Li2CaSiO4 [I-42m], (100) surface, 7.5 Å film by BLYP+D3(BJ) => VBM depth below vacuum 6.68 eV